DFT results

compound & space group & method & average gadolinium spin moment with its induced spin polarisation included [Bohr magnetons] \\
\hline
gadolinium pyrosilicate & C2/m & r2SCAN meta-GGA & 7 \\